Simulation summary

Si on Ga's site with added H near the interface of Al2O3 on GaN(0001), 6.1 Å into the GaN from its (0001) gallium-face interface with Al2O3 (interface 1) by r2SCAN meta-GGA (remark: one site in one model; the passivant doesn't stay bonded at the defect; not checked against measurements) => binding energy (positive if bound) relative to interstitial H 5.1 Å into the GaN (Fermi level at the VBM of GaN) -0.32 eV, binding energy (positive if bound) relative to interstitial H 5.1 Å into the GaN (Fermi level at mid-gap of GaN) -0.32 eV